DFT results

BaGd2Se4 (#227)
functional: r2SCAN
magnetic moment: 0.00 μB per atom

Gd3Ir7B2 (#166)
functional: r2SCAN
volume: 15.8 Å³ per atom

I2O5 (iodic anhydride) (#4)
functional: r²SCAN+D4
magnetic moment: 0.00 μB per atom

Hg7O6F2 (C2)
functional: r²SCAN+rVV10
magnetic moment: 0.00 μB per atom